First-principles data

Calculations on Cs2Rb2AuBr3 in Cmmm with BEEF-vdW yield a ΔE_mix vs. Cmmm Cs4AuBr3 and Cmmm Rb4AuBr3 of 9.662 meV/atom.